formula  space group  case  method  surface energy of the most stable facet and termination in the C-rich limit [J/m²]  C-rich-limit work function ϕ of the energetically favoured termination of the easiest-to-form face [eV]
TiNb2C2  No. 15  -  r²SCAN  2.01  3.84
HfTiC  No. 12  rich: C  GGA-PBEsol  1.78  4.49
monoclinic Nb6C5  -  -  r²SCAN  1.90  3.66
Ti5NbC3  No. 12  rich: C  r²SCAN  1.91  4.50